Formula & Space group & System & Method & Remark & Calculated band gap [eV] & experimental value \\
\hline
RhGaS & Pmn21 & ε = +2% along [010], all other strain components zero & HSE06 & - & 0.84 & - \\
MgCd2HgTe4 & Pm & under 2 GPa pressure & GLLB-SC & - & 1.28 & - \\
gamma′-Ni3Al & Pm-3m & (001) plane strained biaxially by +0.8% & HSE06 & - & 0.00 & unstrained Ni3Al (Cu3Au type, Pm-3m): band gap 0 eV (a metal, no gap) \\
LuTiNO2 & I212121 & - & HSE06 & - & 2.49 & - \\
Na2MnSnS4 & I-4 & (001) plane strained biaxially by +1% & PBE0 & - & 3.72 & unstrained NaSn0.5Mn0.5S2 (alloy, trigonal, R-3m): band gap 0.7 eV \\
AgSbF6 & R-3 & at 6 GPa & AK13 & - & 2.52 & - \\
PbSnS2 & Pmc21 & - & vdW-DF2 & - & 1.16 & PbSnS2 (Pnma): optical gap 1.05 eV \\
GaAl2PSb2 & P3m1 & - & HSE06 & - & 0.22 & - \\
PdZnSb2 & P-3m1 & - & r2SCAN+SOC & - & 0.00 & - \\
KNaTeBr6 & P312 & ε_[11-20] = -0.5%, uniaxial & B3PW91 & - & 3.70 & - \\
HfZrO4 & Pmn21 & ε_[100] = -3%, uniaxial & HSE06 & - & 4.29 & - \\
CsCaSb & P4/nmm & - & TASK & - & 3.11 & - \\
TaMoN2 & Pmma & - & HSE12+SOC & - & 0.00 & - \\
AgSbO2 & Pnma & - & r²SCAN & - & 1.30 & - \\
LiThNS & R-3m & on the lattice of LiThNSe & GGA-PBEsol & - & 1.65 & - \\
CdPt2In & Pmm2 & - & HSE06 & - & 0.00 & - \\
LiInCu4 & F-43m & - & HSE06 & - & 0.00 & - \\
ZrSeH2 & R3m & using the ZrSH2 cell parameters & HSE06 & - & 0.83 & - \\
AgTlTe & Cmcm & - & M06-SX & - & 0.92 & - \\
NaScPb2O6 & R3 & (10-10) plane strained biaxially by +0.5% & HSE12s & - & 2.06 & - \\
Zr2AlC MAX phase & P63/mmc & - & r²SCAN & - & 0.00 & - \\
Ag2BiGaS4 & I-4 & using the Ag2BiGaSe4 cell parameters & HSE06 & - & 2.24 & - \\
In2B2P3Sb & R3m & - & HSE06 & doubtful & 0.36 & - \\
ZrTe2 & R-3m & -1.2% uniaxial strain along [11-20] & HSE06+D3(BJ) & - & 0.00 & - \\
Sr3Lu4O9 & R32 & using the Ba3Lu4O9 cell parameters & MS0 & - & 3.44 & - \\
NbVSi & P4/nmm & - & LDA & - & 0.00 & - \\
Ag7Sn & Fm-3m & (111) plane strained biaxially by +1.5% & GGA-PBEsol & - & 0.00 & - \\
Ta2V3 & Fmmm & under 8 GPa pressure & HSE06 & - & 0.00 & - \\
Mg2Zn2SSe3 & Pmm2 & - & DD-r2SCANH+SOC & - & 3.61 & - \\
alpha-MgSO4 & - & - & DSH & - & 10.47 & - \\
SiSe2 & Ibam & under 6 GPa pressure & HSE06+D3 & - & 2.06 & SiSe2 (phase not stated) at ambient pressure: band gap 2.4 eV \\
t-ZrO2 & - & (100) plane strained biaxially by -2% & HLE17 & - & 4.26 & unstrained ZrO2 (tetragonal, P42/nmc): band gap 5.8 eV \\